First-principles data

amorphous In-Ga-Zn-O (In:Ga:Zn = 2:1:3), O atom (bonded to 3 In and 1 Zn; 3.31 Å from the defect) at an O vacancy (charge 0; the missing O was bonded to 2 In, 1 Ga and 1 Zn; nearest metals In at 2.3 Å, In at 2.4 Å, Zn at 2.5 Å, Ga at 3.0 Å and Zn at 3.2 Å) by LAK on r2SCAN geometries (remark: such values missed their lab check; a learned potential made the glass) -> ¹⁷O quadrupolar coupling constant C_Q 2.58 MHz
clean Rh(111) surface, C atom (bonded to H, 2 C and Ru, and to Rh of the surface) of intact adsorbed Ru(EtCp)2, coverage 1.01 × 10¹⁴ cm⁻² by r2SCAN ΔSCF on r2SCAN+rVV10 geometries (remark: not checked against measurements; partly dissociated, with a bond stretched by over 18%) -> E$_{B}$(C 1s) + Φ(adsorbate-free surface) − E$_{B}$(C 1s of C bonded to H, 2 C and Ru in gaseous Ru(EtCp)2, heavy neighbors at 1.43, 1.43 and 2.18 Å) -0.59 eV, initial-state part of the C 1s shift (relative to C bonded to H, 2 C and Ru in gaseous Ru(EtCp)2, 1.43, 1.43 and 2.18 Å from its heavy neighbours, after adding the adsorbate-free surface's work function) 2.04 eV